At the revTPSS level, cubic NbVCr4 (space group F-43m, No. 216) (1 + 1 superlattice) shows a volume of 12.8 Å³ per atom.